At the HSE06 on r2SCAN+rVV10 geometries level, a 4-layer stack of InSe in AbbA BccB AbbA BccB stacking (sites lettered from the bottom, anions in capitals, in an applied vertical field D/ε0, positive upward, atoms held fixed) (remark: not checked against measurements) shows a calculated band gap at 0 V/nm of 1.506 eV and a calculated band gap at 2 V/nm of 1.226 eV.